DFT (r2SCAN) predicts that RuRh3Be16Al4 (R3m) has a magnetic moment per atom of 0.00 μ_B/atom.
DFT (r2SCAN) gives SrWMoO7 (P21/c) a mass density of 5.05 g/cm³, an energy above the lowest-energy combination of other phases of 52 meV/atom and an E_coh per atom of 6.06 eV/atom.
DFT (r2SCAN) gives SrS2O6 (R-3m) a high-frequency relative permittivity of 2.70, a lowest zone-centre optical mode frequency of -109 cm-1 and a wavenumber of the highest vibrational mode at the Brillouin zone center with TO–LO splitting of 1332 cm-1.
Boltzmann equation in r2SCAN+rVV10, with Cu's mass set to 209 gives BiCuS2 (Pnma) (temperature: 300, mass of: Cu, mass: 209.0) a coherence fraction κC/(κP + κC) at 300 K from r2SCAN BTE calculations with one element's mass modified of 5.11 %, a four-phonon contribution to the total scattering rate of heat-carrying phonons at 300 K with one element's mass modified (BTE, r2SCAN) of 13.4 %, a mean free path Λ50 at which the normalized cumulative κ_lat reaches 0.5 (r²SCAN BTE, one element's mass modified, T = 300 K) of 85.2 nm, a r2SCAN phonon thermal conductivity in the a direction at 300 K from Boltzmann transport theory with one element's mass artificially altered of 2.25 W/m·K, a κl,b (300 K, BTE, r2SCAN, mass substitution on one element) of 3.21 W/m·K and a r²SCAN Boltzmann transport lattice thermal conductivity κ_lat along c at 300 K with an artificial mass for one element of 1.55 W/m·K.
Boltzmann equation in r2SCAN+U predicts that CuZnVO4 (R-3) has a mean fractional linewidth ⟨Γ/ω⟩ at T = 300 K from the r2SCAN+U phonon Boltzmann equation of 8.67 %.
time-dependent r2SCAN predicts that CsAl5S8 (I-4m2) has a main peak position of the TDDFT energy-loss function of 19.7 eV.
DFT (r2SCAN) gives PbLa2MnS5 (I4/mcm) a cell volume per atom of 23.9 Å³ per atom.
As measured, TiO2 (anatase, I41/amd) has a band gap of 3.25 eV. TASK predicts that TiO2 (P42/nmc) has a computed band-gap energy of 3.25 eV.
DFT (PBEsol) gives HfZr2TiHg4 (P4/mmm) a mass density of 12.71 g/cm³, an energy above the lowest-energy combination of other phases of 10 meV/atom and a density of states at the Fermi level of 0.84 per eV per atom.
hybrid DFT (HSE06) gives Ca5(PO4)3F (P63/m) a computed direct gap Eg^dir of 7.53 eV.
DFT (r2SCAN) predicts that the (01-12) surface of Sr4Ti3Nb2O15 (R-3m) has an ionisation energy of 5.77 eV.
DFT (r2SCAN) predicts that SrCu4Zn2 (Pnma) has a density of states at the Fermi level of 0.339 per eV per atom.
As measured, CuAlO2 (R-3m) has a thermal conductivity of 3.5 W/(m K) (delafossite, 298 K). hybrid DFT (HSE06) gives delafossite CuAlO2 (R-3m) (temperature: 300) a HSE06 BTE lattice thermal conductivity κL in the best-conducting direction at 300 K of 77.35 W/m·K, an orientation-averaged phonon thermal conductivity at 300 K excluding phonon-isotope scattering (BTE with the HSE06 hybrid functional) of 62.20 W/m·K, a four-phonon scattering rate normalized to the total rate for heat-carrying phonons at 300 K (BTE at the HSE06 level) of 8.3 %, a phonon mean-free-path at a normalised accumulated thermal conductivity of 0.5 at 300 K (Peierls–Boltzmann equation, HSE06) of 94.1 nm, a phonon thermal conductivity along a at 300 K from the BTE with HSE06 force constants of 53.02 W/m·K and a HSE06-BTE κl ∥ b at 300 K of 53.02 W/m·K.
DFT (r2SCAN) predicts that Fe8Co7Ni (P4/mmm) has a cell volume per atom of 11.4 Å³ per atom.
anisotropic Eliashberg theory in r2SCAN gives La2Cu2In (P4/mbm) a r2SCAN superconducting critical temperature from the anisotropic Eliashberg equations of 2.2 K.
DFT (r2SCAN) gives CuTa3O8 (Ibam) a rigidity modulus of 93 GPa and a Young's modulus (Y) of 244 GPa.